crystal & symmetry & functional & bulk modulus [GPa] \\
\hline
CHfN4Zr4 & R3m, rhombohedral & MACE-MPA-0 (machine-learned potential) & 257 \\
NbSiC2 & R3m & PET-MAD-S 1.6 (machine-learned potential) & 198 \\